With r2SCAN+rVV10//rev-vdW-DF2, we obtain for decomposition of CH4* to CH3* + H* on Co/Si-terminated CoSi(100) preloaded with 6.8 CH3/nm² (1.17 nm² cell) (remark: not checked against measurements; the layer rearranges into a higher form than its reference, and a lower one may exist; the slab's lower magnetic state isn't used) a ΔE of reaction with adsorbates at infinite separation of 0.87 eV.

Calculations on Ti_Hf-Sc_Hf in Hf1 O2 (space group Pca21, orthorhombic) (charge 0, spin 1/2, about C1 symmetry, nucleus: O with 1 Ti at 2.03 Å and 2 Hf at 2.08 to 2.16 Å, 2.56 Å from the atom with the most spin) with DD-PBE0 on HSE06 geometries (remark: a lower, rearranged state exists; the electron may be partly the host's own) yield an isotropic part of the ¹⁷O hyperfine tensor of -9.74 MHz, a ¹⁷O anisotropic hfi parameter (A∥ − a)/2 of -12.1 MHz, a ¹⁷O quadrupole coupling constant of -1.61 MHz and a spin-up minus spin-down electron count in the atom's Voronoi cell of 0.070 electrons.

Calculations on a parallel bilayer of CdI2-type ZnCl2 in AbC BcA stacking (sites lettered from the bottom, anions in capitals) with rev-vdW-DF2 (remark: not checked against measurements) yield a ΔE_stack vs. AbC AbC of 1.14 meV per unit cell, an interlayer distance between facing atomic planes of 3.103 Å, an interlayer shear frequency ωS in the rigid-layer model of 16.1 cm^-1 and an ω_LBM (rigid layers) of 35.7 cm^-1.

Calculations on the band of the symmetric Ge-F stretch of F bonded to two Ge (6 modes per cell) on fluorinated rutile GeO2(110), with 5.6 terminal F and 5.6 bridging F per nm² (1.1 nm² cell) with r2SCAN+rVV10 yield a d_avg of the bonds involved in the stretching mode of 1.918 Å and a longitudinal interatomic force constant (Cartesian IFC) of the bond of 5.6 eV/Å².

With r2SCAN, we obtain for an O atom (bonded to 2 Ga and 1 Zn at 1.82 to 1.92 Å) in amorphous Ga-Zn oxide (Ga:Zn = 2:1) (defect-free, quenched sample 8) (remark: such values missed their lab check; a learned potential made the glass) a C_Q(¹⁷O) of 5.33 MHz and an EFG tensor asymmetry of 0.22.

Calculations on an In atom (bonded to 6 O; to 5 O without the defect; 3.85 Å from the defect) at an O vacancy (charge 0; the missing O was bonded to 2 In and 2 Ga; nearest metals In at 1.7 Å, Ga at 1.7 Å, In at 2.1 Å, Ga at 2.9 Å and Ga at 3.6 Å) in amorphous In-Ga oxide (In:Ga = 2:1) with r2SCAN (remark: such values missed their lab check, which had only other elements; a learned potential made the glass; includes a lasting rearrangement of the glass) yield a C_Q(¹¹⁵In) of 107 MHz and an EFG tensor asymmetry of 0.44.

With harmonic transition-state theory on RPBE//rev-vdW-DF2, we obtain for the reaction SiH2Cl2* → SiH2Cl* + Cl* on Si-terminated CoSi2(111) precovered with 0.7 iPr-dad per nm² (1.49 nm² cell, iPr-dad: 1,4-diisopropyl-1,4-diazabutadiene) a log10 kb (s⁻¹ per site, unit coverages) at 300 °C of 0.2 and a log10 of the unblocked reaction probability per gas-surface encounter at 300 °C (no blocking by the layer) of -12.6.

Calculations on an O vacancy near the interface of amorphous HfO2 on amorphous In2O3 (5.4 Å into the amorphous HfO2 from interface 1, at a site bonded to 2 Hf) with TASK (remark: one site in one model; a nearby site is lower; a lower state of another sort isn't counted; not converged with the cell's size; a lower structure may be missing; the same calculation in HSE06 missed its lab check) yield a U_eff (q = +1) of -0.41 eV.

Calculations on pyridine adsorbed on α-quartz SiO2(10-10) with 7.6 vicinal silanols per nm² (coverage 0.76 per nm², intact) with r2SCAN+rVV10 yield a shortest O-H···N hydrogen bond length, from surface H to acceptor N of 1.55 Å.

Calculations on the gas-phase dissociative ionization e⁻ + P(SiMe3)Cl2 → PCl2⁺ + SiMe3 + 2 e⁻ with PBE0-D3(BJ)//ωB97X-D3(BJ) (remark: not checked against measurements) yield a thermochemical reaction threshold ΔE(0 K) of 11.51 eV.

With r2SCAN, we obtain for an In atom (bonded to 6 O; to 5 O without the defect; 3.08 Å from the defect) at interstitial H (charge -1; as a hydroxyl; nearest metals Zn at 2.2 Å, Zn at 2.4 Å, Zn at 2.5 Å, In at 3.0 Å and In at 3.1 Å) in amorphous In-Ga-Zn oxide (In:Ga:Zn = 3:2:1) (remark: such values missed their lab check, which had only other elements; a learned potential made the glass; the structure isn't a minimum in HSE06; it may ionize in a larger cell; metals trap two of the electrons, and in HSE06 such forms are almost never as stable as charge +1; the sign means little, as η is near 1) a C_Q(¹¹⁵In) of 141 MHz and an EFG tensor asymmetry of 0.92.

Calculations on a Ga atom (bonded to 5 O; 3.57 Å from the defect) at an O vacancy (charge +2; the missing O was bonded to 1 In and 2 Ga; nearest metals Ga at 2.5 Å, In at 2.7 Å, In at 3.4 Å, Ga at 3.6 Å and Ga at 3.7 Å) in amorphous In-Ga oxide (In:Ga = 1:5) with r2SCAN (remark: such values missed their lab check; a learned potential made the glass; includes a lasting rearrangement of the glass) yield a ⁷¹Ga quadrupolar coupling constant C_Q of 11.1 MHz and an EFG tensor asymmetry of 0.52.